Computed values

We ran r2SCAN+rVV10 on the band of the Si-C stretch of CH3 bonded to Si (mixed with the skeletal bend at Si bonded to C, two N and O; one mode per cell) at the reacting site after the step O-H* + SiMe2(NMe2)2 → O-SiMe(NMe2)2* + CH4 on hydroxylated α-cristobalite SiO2(101) (single silanols, 4.9 OH/nm²) (1.6 nm² supercell) (remark: the product may have lower forms) and found that its share of the assigned vibration in the band is 52 %.